| formula | system | functional | remark | electrostatic potential jump at a sheet electron density of 3×10¹³ cm⁻² [mV] |
|---|---|---|---|---|
| a bilayer of WSSe (S-W-Se from the bottom) on WSSe (Se-W-S from the bottom) in AbA BcB stacking | sites lettered from the bottom, anions in capitals, doped by two symmetric gates, carriers at 300 K, atoms held fixed, steps are vacuum above minus below, each extrapolated to the plane midway between the outermost atoms | rev-vdW-DF2 with spin-orbit coupling | the same calculation in r2SCAN+rVV10 missed its lab check | -23.3 |